{"compound": "Zr6Ti12O", "space_group": "R-3m", "method": "optB88-vdW", "density of states within about 0.4 eV of the Fermi energy [states/eV per atom]": 1.254}
{"compound": "BaAu11Zn", "space_group": "P-1", "system": "neutral N interstitial (N_i), periodic cell with 26 atoms", "method": "SOGGA", "density of states within about 0.4 eV of the Fermi energy [states/eV per atom]": 0.308}
{"compound": "ZrIrIn5", "space_group": "P4/mmm", "system": "Y substituting for Zr, 1 in 4", "method": "GGA-PBEsol", "density of states within about 0.4 eV of the Fermi energy [states/eV per atom]": 0.416}
{"compound": "Au6Cu7", "space_group": "R-3m", "system": "Li replacing Au (Li_Au) (16-fold site), 1 out of 24", "method": "r²SCAN+SOC", "density of states within about 0.4 eV of the Fermi energy [states/eV per atom]": 0.298}
{"compound": "Ba4SrInAl5", "space_group": "P-6m2", "method": "r²SCAN", "density of states within about 0.4 eV of the Fermi energy [states/eV per atom]": 0.624}
{"compound": "Zr4N5", "space_group": "C2/m", "system": "neutral N vacancy defect (Vac_N) (6-fold site), periodic cell with 27 atoms", "method": "GGA-PBEsol", "density of states within about 0.4 eV of the Fermi energy [states/eV per atom]": 0.278}
{"compound": "Ca2Cu4Si3P", "space_group": "P4mm", "system": "Se substituting for P, 1 in 4", "method": "AM05", "density of states within about 0.4 eV of the Fermi energy [states/eV per atom]": 0.253}
{"compound": "Ti2MnFePt2Al2", "space_group": "P-4m2", "system": "Co replacing Fe (Co_Fe), 1 out of 4", "method": "r²SCAN", "density of states within about 0.4 eV of the Fermi energy [states/eV per atom]": 0.243, "spin polarization around the Fermi energy [%]": 43.53, "total magnetic moment per cell [μB]": 4.999, "largest local spin magnetic moment μ_spin [μB]": 1.765}
{"compound": "NbMnAu2", "space_group": "P4/mmm", "system": "neutral Au on the Mn site (Au_Mn), periodic cell with 32 atoms", "method": "GGA-PBEsol", "density of states within about 0.4 eV of the Fermi energy [states/eV per atom]": 0.702, "spin polarization around the Fermi energy [%]": -2.42, "total magnetic moment per cell [μB]": 4.471, "largest local spin magnetic moment μ_spin [μB]": 3.844}
{"compound": "Mo7Ag", "space_group": "P4/mmm", "method": "HSE", "density of states within about 0.4 eV of the Fermi energy [states/eV per atom]": 0.642}
{"compound": "Ra2CuPoO6", "space_group": "Fm-3m", "system": "Br replacing Po (Br_Po), 1 out of 4", "method": "HSE", "density of states within about 0.4 eV of the Fermi energy [states/eV per atom]": 0.116}
{"compound": "RuCoNiCu2Al5", "space_group": "Amm2", "method": "optB88-vdW", "density of states within about 0.4 eV of the Fermi energy [states/eV per atom]": 0.329, "largest local spin magnetic moment μ_spin [μB]": 0.118}
{"compound": "YPd2Al", "space_group": "P63/mmc", "method": "SOGGA", "density of states within about 0.4 eV of the Fermi energy [states/eV per atom]": 0.542}
{"compound": "WPd12Sn3", "space_group": "P4/mmm", "method": "mBEEF", "density of states within about 0.4 eV of the Fermi energy [states/eV per atom]": 0.510}
{"compound": "TiSn2PtSe8", "space_group": "P1", "system": "neutral Se vacancy (site 3 of 8), 24-atom cell", "method": "vdW-DF2", "density of states within about 0.4 eV of the Fermi energy [states/eV per atom]": 0.319}
{"compound": "A15 triniobium aluminide", "space_group": "Pm-3n", "system": "Cd replacing Al (Cd_Al), dopant: Cd, 25%", "method": "LDA (VWN)", "density of states within about 0.4 eV of the Fermi energy [states/eV per atom]": 1.226}